Simulation summary

formula & case & functional & remark & stable charge state at the VBM of amorphous InGaZnO$_4$ [e] & equilibrium charge state at E$_F$ = E$_C$ in a-InGaZnO$_4$ [e] \\
\hline
W on Ga's site near the interface of amorphous SiO$_2$ on amorphous InGaZnO$_4$ (model 2) & distance from interface 1 into the amorphous InGaZnO$_4$: 2.5 Å & HISS & one site in one model; shallow levels aren't counted; includes a wider rearrangement of the stack & 3 & 2 \\
carbon on the oxygen site near the interface of a-Al$_2$O$_3$ on a-InGaZnO$_4$ & distance from interface 1 into the amorphous InGaZnO$_4$: 1.2 Å & TASK & one site in one model; shallow levels aren't counted; includes a wider rearrangement of the stack & 4 & 0.00 \\